When the reaction MoCp2Cl2* + AlH2* → MoCp2Cl* + AlH2Cl* on Mo(110) is calculated with rev-vdW-DF2 (remark: this method missed its lab check; the path may rise further; the barrier may be far too high, as the path may not begin at the reactant's lowest pose; only an estimate, as no saddle converged), the activation energy relative to the separately adsorbed reactants is 0.94 eV.
We ran r²SCAN+rVV10//rev-vdW-DF2 on the reaction CH3CHC(O)CHCHCHC* + O* → CH2CHC(O)CHCHCHC* + OH* on the Rh(111) surface (remark: the same calculation in rev-vdW-DF2 missed its lab check; the barrier may be too low, as DFT didn't follow the whole path; the slab's lower magnetic state isn't used) and found that its activation energy relative to the separately adsorbed reactants is 1.33 eV.
When the reaction CH3NC* + O* → CH2NC* + OH* on the Ni(111) surface is calculated with r²SCAN+rVV10//rev-vdW-DF2 (remark: the same calculation in rev-vdW-DF2 missed its lab check), the activation energy relative to the separately adsorbed reactants is 1.05 eV.
When the reaction Ir(hfac)(CO)2* + O* → Ir(CO)2* + CF3C(O)2CHC(CF3)O* on Ir(111) (hfac: hexafluoroacetylacetonate) is calculated with rev-vdW-DF2 (remark: this method missed its lab check; only an estimate, as no saddle converged), the activation energy relative to the separately adsorbed reactants is 2.22 eV.
We ran RPBE//rev-vdW-DF2 on the reaction CH3C(C)CC(CH3)CHO* + O* → CH3C(C)CC(CH3)CO* + OH* on the Ru(10-11) surface (remark: a lower path, on which other bonds change too, may exist) and found that its activation energy relative to the separately adsorbed reactants is 1.50 eV.
We ran RPBE//rev-vdW-DF2 on the surface reaction Al(C2H5)2(ads) + RhF6(ads) → Al(C2H5)2F(ads) + RhF5(ads) on Al/Rh-terminated RhAl(110) (remark: only an estimate, as no saddle converged; the top lies below the separated reactants or products) and found that its activation energy relative to the separately adsorbed reactants is -0.98 eV.
We ran RPBE//rev-vdW-DF2 on the surface reaction Al(C2H5)3Cl* + RuCl(CO)3* ⟶ Al(C2H5)2Cl* + Ru(C2H5)Cl(CO)3* on the Al-terminated RuAl(100) slab (remark: a pose with a barely broken bond is lower; the barrier may be too low, as DFT didn't follow the whole path; the barrier may be far too high, as the path may not begin at the reactant's lowest pose; an earlier saddle may be higher) and found that its activation energy relative to the separately adsorbed reactants is 2.42 eV.